Within r²SCAN+rVV10, Sr single atom + V_S(top) in free-standing 1T-HfS2 monolayer (adatom binding site reached from the lower side) is found to have a Bader charge of Sr of 1.57 e, a Hirshfeld moment of Sr of 0.04 μB, a net spin moment of 2 μB and a shortest Sr-S distance of 2.75 Å. Within r2SCAN meta-GGA, an extra Sr atom in porous organosilicate glass (SiCOH) with two methyl groups to three Si (charge +2, mean over cells) (remark: the glass is a bond-switching model) is found to have a Bader charge of Sr (at the transition state of migration) of 1.75 e, a net spin moment (at the transition state of migration) of 0.0 μB, a distance from Sr to its nearest atom (at the transition state of migration) of 2.43 Å and a strain energy of the glass (at the transition state of migration) of 1.37 eV.